Computed values

According to LAK on r2SCAN geometries, an In atom (bonded to 5 O and 1 H; to 5 O without the defect; 2.24 Å from the defect) at interstitial H (charge -1; as H on metal; nearest metals Ga at 1.6 Å, Ga at 2.2 Å, In at 2.2 Å, Ga at 2.8 Å and Zn at 3.0 Å) in a-InGaZnO₄ obtained at a quenching rate of 270 K ps⁻¹ (remark: such values missed their lab check, which had only other elements; a learned potential made the glass; usually not the lowest form at this charge) has a quadrupole coupling C_Q of ¹¹⁵In of -233 MHz. At the r2SCAN level, an In atom (bonded to 5 O; 2.78 Å from the defect) at interstitial H (charge +1; as a hydroxyl; nearest metals In at 2.5 Å, In at 2.6 Å, In at 2.7 Å, In at 2.8 Å and In at 3.0 Å) in amorphous In2O3 (remark: such values missed their lab check, which had only other elements; a learned potential made the glass; the sign means little, as η is near 1) shows a quadrupole coupling C_Q of ¹¹⁵In of 194 MHz and a field-gradient asymmetry η of 0.99. According to r2SCAN, an In atom (bonded to 6 O; 2.85 Å from the defect) at interstitial H (charge +1; as a hydroxyl; nearest metals In at 2.7 Å, Ga at 2.7 Å, In at 2.7 Å, Ga at 2.8 Å and In at 2.9 Å) in In-Ga-O in the amorphous phase (In:Ga at. ratio 1:1) (remark: such values missed their lab check, which had only other elements; a learned potential made the glass; includes a lasting rearrangement of the glass) has a quadrupole coupling C_Q of ¹¹⁵In of 198 MHz and a field-gradient asymmetry η of 0.75. According to r2SCAN, an In atom (bonded to 5 O; 2.60 Å from the defect) at interstitial H (charge -1; as a hydroxyl; nearest metals Zn at 2.5 Å, Zn at 2.6 Å, In at 2.6 Å, In at 2.6 Å and In at 2.8 Å) in amorphous In-Zn oxide (In:Zn = 2:1) (remark: such values missed their lab check, which had only other elements; a learned potential made the glass; it may ionize in a larger cell; metals trap two of the electrons, and in HSE06 such forms are almost never as stable as charge +1; includes a lasting rearrangement of the glass) has a quadrupole coupling C_Q of ¹¹⁵In of 108 MHz and a field-gradient asymmetry η of 0.82. At the HSE06 on r2SCAN geometries level, an In atom (with a share of the trapped electrons; neighbours O at 2.10, 2.23, 2.31 and 2.47 Å; nearest metal Zn at 2.65 Å; 2.6 Å from the defect) at interstitial H (charge -1; as a hydroxyl; nearest metals Zn at 2.5 Å, In at 2.6 Å, In at 2.6 Å, Ga at 2.7 Å and Zn at 2.9 Å) in non-crystalline In–Ga–Zn oxide with [In]:[Ga]:[Zn] = 5:1:6 (remark: such values missed their lab check, which had only other elements; a learned potential made the glass; it may ionize in a larger cell; metals trap two of the electrons, and in HSE06 such forms are almost never as stable as charge +1) shows a quadrupole coupling C_Q of ¹¹⁵In of -401 MHz and a field-gradient asymmetry η of 0.32. According to HSE06 on r2SCAN geometries, an In atom (bonded to 5 O; 2.68 Å from the defect) at interstitial H (charge -1; as H on metal; nearest metals Zn at 1.7 Å, In at 1.9 Å, Zn at 2.3 Å, In at 2.7 Å and In at 3.3 Å) in non-crystalline In–Ga–Zn oxide with [In]:[Ga]:[Zn] = 3:1:1 (remark: such values missed their lab check, which had only other elements; a learned potential made the glass; usually not the lowest form at this charge; includes a lasting rearrangement of the glass) has a quadrupole coupling C_Q of ¹¹⁵In of 163 MHz. According to HSE06 on r2SCAN geometries, an In atom (bonded to 6 O at 2.11 to 2.40 Å) in non-crystalline In–Ga–Zn oxide with [In]:[Ga]:[Zn] = 1:1:4 (non-defective cell, melt-quench realization 3) (remark: such values missed their lab check, which had only other elements; a learned potential made the glass) has a quadrupole coupling C_Q of ¹¹⁵In of 251 MHz. At the r2SCAN with semicore states level, an In atom (bonded to 6 O at 2.10 to 2.55 Å) in non-crystalline In–Ga–Zn oxide with [In]:[Ga]:[Zn] = 2:2:1 (non-defective cell, melt-quench realization 7) (remark: such values missed their lab check, which had only other elements; a learned potential made the glass; the sign means little, as η is near 1) shows a quadrupole coupling C_Q of ¹¹⁵In of -163 MHz. At the r2SCAN level, an In atom (bonded to 6 O at 2.14 to 2.32 Å) in amorphous In-Ga-Zn oxide (In:Ga:Zn = 3:1:2) (defect-free, quenched sample 6) (remark: such values missed their lab check, which had only other elements; a learned potential made the glass) shows a quadrupole coupling C_Q of ¹¹⁵In of -129 MHz and a field-gradient asymmetry η of 0.28. According to r2SCAN, an In atom (bonded to 5 O; to 4 O without the defect; 3.06 Å from the defect) at an O vacancy holding two H (charge +2; as one H on metal and a hydroxyl; the missing O was bonded to 4 In; nearest metals In at 1.9 Å, In at 2.2 Å, In at 2.3 Å, In at 2.3 Å and Zn at 3.5 Å) in In-Zn-O in the amorphous phase (In:Zn at. ratio 1:1) (remark: such values missed their lab check, which had only other elements; a learned potential made the glass) has a quadrupole coupling C_Q of ¹¹⁵In of 247 MHz and a field-gradient asymmetry η of 0.56. According to HSE06 on r2SCAN geometries, an In atom (bonded to 5 O; 2.34 Å from the defect) at an O vacancy (charge +2; the missing O was bonded to 1 In, 1 Ga and 2 Zn; nearest metals Zn at 1.8 Å, In at 2.3 Å, Zn at 2.5 Å, Zn at 3.0 Å and Ga at 3.1 Å) in non-crystalline In–Ga–Zn oxide with [In]:[Ga]:[Zn] = 1:1:2 (remark: such values missed their lab check, which had only other elements; a learned potential made the glass; includes a lasting rearrangement of the glass) has a quadrupole coupling C_Q of ¹¹⁵In of 419 MHz. At the LAK on r2SCAN geometries level, an In atom (bonded to 5 O at 2.09 to 2.15 Å) in In-Ga-O in the amorphous phase (In:Ga at. ratio 1:5) (non-defective cell, melt-quench realization 1) (remark: such values missed their lab check, which had only other elements; a learned potential made the glass) shows a quadrupole coupling C_Q of ¹¹⁵In of 124 MHz. At the LAK on r2SCAN geometries level, an In atom (bonded to 5 O; to 6 O without the defect; 2.22 Å from the defect) at an O vacancy (charge +2; the missing O was bonded to 3 In and 1 Ga; nearest metals In at 2.2 Å, In at 2.4 Å, Ga at 2.6 Å, In at 2.8 Å and In at 3.8 Å) in non-crystalline In–Ga–Zn oxide with [In]:[Ga]:[Zn] = 4:1:1 (remark: such values missed their lab check, which had only other elements; a learned potential made the glass; the sign means little, as η is near 1) shows a quadrupole coupling C_Q of ¹¹⁵In of 130 MHz. At the HSE06 on r2SCAN geometries level, an In atom (bonded to 5 O and 1 H; to 6 O without the defect; 2.16 Å from the defect) at an O vacancy holding one H (charge -1; as H on metal; the missing O was bonded to 4 In; nearest metals In at 1.9 Å, In at 2.2 Å, In at 2.3 Å, In at 2.7 Å and Zn at 2.9 Å) in amorphous In-Zn oxide (In:Zn = 1:2) (remark: such values missed their lab check, which had only other elements; a learned potential made the glass; it may ionize in a larger cell; metals trap two of the electrons, and in HSE06 such forms are almost never as stable as charge +1) shows a quadrupole coupling C_Q of ¹¹⁵In of 232 MHz. At the LAK on r2SCAN geometries level, an In atom (bonded to 5 O; 2.57 Å from the defect) at an O vacancy holding one H (charge +1; as H on metal; the missing O was bonded to 2 In and 2 Zn; nearest metals Zn at 1.8 Å, Zn at 2.0 Å, In at 2.3 Å, In at 2.6 Å and Ga at 3.4 Å) in amorphous In-Ga-Zn oxide (In:Ga:Zn = 2:1:1) (remark: such values missed their lab check, which had only other elements; a learned potential made the glass) shows a quadrupole coupling C_Q of ¹¹⁵In of -185 MHz. At the LAK on r2SCAN geometries level, an In atom (bonded to 6 O at 2.13 to 2.28 Å) in non-crystalline In–Ga–Zn oxide with [In]:[Ga]:[Zn] = 4:2:3 (non-defective cell, melt-quench realization 4) (remark: such values missed their lab check, which had only other elements; a learned potential made the glass) shows a quadrupole coupling C_Q of ¹¹⁵In of -129 MHz. According to LAK on r2SCAN geometries, an In atom (bonded to 6 O; to 5 O without the defect; 3.88 Å from the defect) at interstitial H (charge +1; as a hydroxyl; nearest metals In at 2.6 Å, In at 2.7 Å, In at 2.8 Å, In at 2.9 Å and In at 3.0 Å) in amorphous In-Ga oxide (In:Ga = 3:1) (remark: such values missed their lab check, which had only other elements; a learned potential made the glass; includes a lasting rearrangement of the glass) has a quadrupole coupling C_Q of ¹¹⁵In of 286 MHz. According to LAK on r2SCAN geometries, an In atom (bonded to 5 O at 2.10 to 2.20 Å) in amorphous In-Zn oxide (In:Zn = 1:3) (defect-free, quenched sample 1) (remark: such values missed their lab check, which had only other elements; a learned potential made the glass; the sign means little, as η is near 1) has a quadrupole coupling C_Q of ¹¹⁵In of 217 MHz. At the r2SCAN with semicore states level, an In atom (bonded to 6 O at 2.10 to 2.29 Å) in non-crystalline In–Ga–Zn oxide with [In]:[Ga]:[Zn] = 5:1:3 (non-defective cell, melt-quench realization 3) (remark: such values missed their lab check, which had only other elements; a learned potential made the glass) shows a quadrupole coupling C_Q of ¹¹⁵In of 244 MHz. According to LAK on r2SCAN geometries, an In atom (with a share of the trapped electrons; neighbours O at 2.09, 2.15, 2.34 and 2.37 Å; nearest metal Zn at 3.14 Å; 1.75 Å from the defect) at an O vacancy (charge 0; the missing O was bonded to 2 In and 1 Zn; nearest metals In at 1.7 Å, In at 1.9 Å, Zn at 2.1 Å, In at 3.4 Å and In at 3.5 Å) in non-crystalline In–Ga–Zn oxide with [In]:[Ga]:[Zn] = 10:1:1 (remark: such values missed their lab check, which had only other elements; a learned potential made the glass; it may ionize in a larger cell) has a quadrupole coupling C_Q of ¹¹⁵In of 219 MHz and a field-gradient asymmetry η of 0.60. At the HSE06 on r2SCAN geometries level, an In atom (with a share of the trapped electrons; neighbours O at 2.16, 2.34, 2.40 and 2.64 Å; nearest metal Ga at 2.94 Å; 2.52 Å from the defect) at an O vacancy holding one H (charge -1; as H on metal; the missing O was bonded to 1 In and 2 Ga; nearest metals Ga at 1.9 Å, In at 2.5 Å, Ga at 2.7 Å, In at 3.0 Å and In at 3.6 Å) in non-crystalline In–Ga–Zn oxide with [In]:[Ga]:[Zn] = 1:2:1 (remark: such values missed their lab check, which had only other elements; a learned potential made the glass; metals trap two of the electrons, and in HSE06 such forms are almost never as stable as charge +1; includes a lasting rearrangement of the glass) shows a quadrupole coupling C_Q of ¹¹⁵In of -406 MHz and a field-gradient asymmetry η of 0.53. At the LAK on r2SCAN geometries level, an In atom (neighbours O at 2.06, 2.08, 2.10, 2.16 and 2.18 Å; nearest metal Zn at 2.90 Å; 2.93 Å from the defect) at an O vacancy (charge +2; the missing O was bonded to 3 In; nearest metals In at 2.1 Å, In at 2.3 Å, In at 2.9 Å, Zn at 2.9 Å and Zn at 3.1 Å) in In-Zn-O in the amorphous phase (In:Zn at. ratio 1:5) (remark: such values missed their lab check, which had only other elements; a learned potential made the glass; includes a lasting rearrangement of the glass) shows a quadrupole coupling C_Q of ¹¹⁵In of 310 MHz and a field-gradient asymmetry η of 0.61. At the r2SCAN level, an In atom (bonded to 6 O; 3.61 Å from the defect) at interstitial H (charge +1; as a hydroxyl; nearest metals In at 2.4 Å, In at 2.5 Å, In at 2.6 Å, In at 2.8 Å and In at 3.3 Å) in amorphous In-Zn oxide (In:Zn = 5:1) (remark: such values missed their lab check, which had only other elements; a learned potential made the glass) shows a quadrupole coupling C_Q of ¹¹⁵In of -100 MHz and a field-gradient asymmetry η of 0.56. At the LAK on r2SCAN geometries level, an In atom (bonded to 6 O; to 5 O without the defect; 3.58 Å from the defect) at an O vacancy holding two H (charge 0; as two H on metals; the missing O was bonded to 2 In, 1 Ga and 1 Zn; nearest metals In at 1.8 Å, Ga at 2.1 Å, Zn at 2.4 Å, In at 2.4 Å and In at 3.4 Å) in amorphous In-Ga-Zn oxide (In:Ga:Zn = 2:3:1) (remark: such values missed their lab check, which had only other elements; a learned potential made the glass) shows a quadrupole coupling C_Q of ¹¹⁵In of 298 MHz.